Simulation summary

Within optB88-vdW//r²SCAN+rVV10, tricarbonyl(cycloheptatriene)molybdenum adsorbed on a full inhibitor layer of butanal (bound by butanal → C4H7O* + ½ H2; 5.6 per nm²), less one molecule per cell, on pristine (100) surface of TiN (1.78 nm² cell) (remark: not checked against measurements) is found to have a molecular adsorption energy (negative if bound) of -0.82 eV.
Within optB88-vdW//r²SCAN+rVV10, H2 adsorbed on Cu2O(100) with 5.6 bridging OH per nm² (a model of copper's native oxide), carrying the product of Ru(tmm)(CO)3 → Ru(tmm)(CO)2* + CO (1.43 nm² cell) (remark: not checked against measurements; the precursor's own reaction is doubtful) is found to have a molecular adsorption energy (negative if bound) of -0.11 eV.
Tetrakis(ethylmethylamido)hafnium adsorbed on a full inhibitor layer of 3-hexyne (bound by hexyne → C6H9* + ½ H2; 3.2 per nm²) on bare Ru(0001) surface (1.57 nm² cell) was studied in rev-vdW-DF2//r²SCAN+rVV10 (remark: not checked against measurements), where its molecular adsorption energy (negative if bound) equals -0.70 eV.
Within rev-vdW-DF2//r²SCAN+rVV10, WCl5 adsorbed on a full inhibitor layer of acetylacetone (enol) (bound by Hacac + OH* → C5H7O2* + H2O; 3.6 per nm²) on a-Al2O3 (7.2 OH/nm²) (1.11 nm² cell) (remark: not checked against measurements; one patch of a glass that a learned potential made; the slab has a lower form) is found to have a molecular adsorption energy (negative if bound) of -0.67 eV.
Within rev-vdW-DF2//r²SCAN+rVV10, dicarbonyl(cyclopentadienyl)(ethyl)ruthenium adsorbed on bare W(110) (1.13 nm² cell) (remark: this method missed its lab check on desorption) is found to have a molecular adsorption energy (negative if bound) of -3.90 eV.
Bis(ethylcyclopentadienyl)ruthenium adsorbed on a full inhibitor layer of HCOOH (bound by HCOOH + OH* → CHO2* + H2O; 1.4 per nm²), less one molecule per cell, on methylated amorphous SiO2 (a model of SiOCH), with 2.8 Si-CH3 and 1.4 OH per nm² (1.45 nm² cell) was studied in r²SCAN+rVV10 (remark: not checked against measurements; one patch of a glass that a learned potential made; the slab may have a lower form), where its molecular adsorption energy (negative if bound) equals -0.66 eV.
Mo(C6H6)2 adsorbed on (3 NH2 + 1 NH3) per 4 top Al atoms on AlN(0001) (1.00 nm² cell) was studied in r²SCAN+rVV10 (remark: not checked against measurements; a structure isn't fully relaxed; the polar slab has an unscreened field), where its molecular adsorption energy (negative if bound) equals -0.62 eV.
Within optB88-vdW//r²SCAN+rVV10, MoF6 adsorbed on a-HfO2 (6.7 OH/nm²) (1.19 nm² cell) (remark: not checked against measurements; includes a rearrangement of the surface; one patch of a glass that a learned potential made) is found to have a molecular adsorption energy (negative if bound) of -2.32 eV.
Within r²SCAN+rVV10, tetrakis(dimethylamido)molybdenum adsorbed on a full inhibitor layer of acetylacetone (enol) (bound by Hacac → C5H7O2* + ½ H2; 3.3 per nm²), less one molecule per cell, on bare Mo(110) surface (1.54 nm² cell) (remark: not checked against measurements) is found to have a molecular adsorption energy (negative if bound) of -0.92 eV.
HfI4 adsorbed on a full inhibitor layer of acetylacetone (enol) (bound by Hacac + NH2* → C5H7O2* + NH3; 3.4 per nm²) on a-Si3N4 with 4.3 NH2/nm² and 4.3 NH/nm² (1.16 nm² cell) was studied in rev-vdW-DF2//r²SCAN+rVV10 (remark: not checked against measurements; one patch of a glass that a learned potential made; the slab has a lower form), where its molecular adsorption energy (negative if bound) equals -1.36 eV.
RuO4 adsorbed on bare NiSi(010) surface, indexed in Pnma with b as the shortest axis (1.13 nm² cell) was studied in rev-vdW-DF2//r²SCAN+rVV10 (remark: not checked against measurements; its electronic state is in doubt; the adsorbed molecule has a nearly broken bond; the slab has a lower form), where its molecular adsorption energy (negative if bound) equals -6.73 eV.
H2O adsorbed on a full inhibitor layer of aniline (bound by aniline → C6H6N* + ½ H2; 5.4 per nm²) on bare Cu(111) surface (1.48 nm² cell) was studied in RPBE//r²SCAN+rVV10 (remark: r2SCAN+rVV10 missed its lab check on layers' densities and losses; the reference surface relaxed to a lower form), where its molecular adsorption energy (negative if bound) equals 0.82 eV.
Within HSE06-D3(BJ)//r²SCAN+rVV10, tetrakis(dimethylamido)hafnium adsorbed on a full inhibitor layer of acetic acid (bound by AcOH + OH* → C2H3O2* + H2O; 3.4 per nm²), less one molecule per cell, on W native oxide, modeled as a-WO3 with 4.1 OH/nm² (1.46 nm² cell) (remark: not checked against measurements; one patch of a glass that a learned potential made) is found to have a molecular adsorption energy (negative if bound) of -1.45 eV.
Within HSE06-D3(BJ)//r²SCAN+rVV10, H2O adsorbed on a full inhibitor layer of acetylacetone (enol) (bound by Hacac + OH* → C5H7O2* + H2O; 4.1 per nm²) on amorphous MoO3, OH coverage 4.1 nm⁻² (native MoOx model) (1.46 nm² cell) (remark: r2SCAN+rVV10 missed its lab check on layers' densities and losses; includes a rearrangement of the surface; one patch of a glass that a learned potential made; the inhibitor has turned some surface atoms into loose molecules, and may etch) is found to have a molecular adsorption energy (negative if bound) of -0.98 eV.